Simulation summary

pristine α-Al$_{2}$O$_{3}$(0001), F atom (bonded to Al of the surface; one of 3 alike) of reacted NF3 (split into NO (with O from the slab, with no bond to the surface) and 3 × F (on Al)), adsorption density 0.73 nm⁻² | PBEsol ΔSCF on r2SCAN+rVV10 geometries (remark: its lab check passed, but had no case like this; other products may be lower) | core-level F 1s binding energy (from the vacuum level of the adsorbate-free surface, calibrated to one measured line): 689.39 eV
dried a-SiO$_{2}$ with strained, exposed Si atoms and 1.4 free OH groups per nm², F atom (bonded to C; one of 3 alike) of intact adsorbed CF3COOH, adsorption density 0.69 nm⁻² | r2SCAN ΔSCF on r2SCAN+rVV10 geometries (remark: its lab check passed, but had no case like this; one small patch, and a learned potential made the glass; the surface is metastable, as it has a lower form; at best metastable, as a reacted form is lower) | core-level F 1s binding energy (from the vacuum level of the adsorbate-free surface, calibrated to one measured line): 695.32 eV
fluorinated monoclinic HfO$_{2}$($\bar{1}$11) surface (18.3 F/nm²), surface F atom (bonded to 2 Hf, and to Hf of the adsorbate; 0.7 Å below the adsorbate-free surface's top heavy atom) beside intact adsorbed HfCl4, adsorption density 0.76 nm⁻² | HSE06 ΔSCF on r2SCAN+rVV10 geometries (remark: its lab check passed, but had no case like this; the surface is metastable, as it has a lower form; partly dissociated, with a bond stretched by over 18%; a bond of the surface opens) | core-level F 1s binding energy (from the vacuum level of the adsorbate-free surface, calibrated to one measured line): 692.68 eV
adsorbate-free Ru(0001), F atom (bonded to C) of intact adsorbed CF, adsorption density 0.99 nm⁻² | RPBE ΔSCF on r2SCAN+rVV10 geometries (remark: its lab check passed, but had no case like this) | core-level F 1s binding energy (from the Fermi level, calibrated to one measured line): 685.45 eV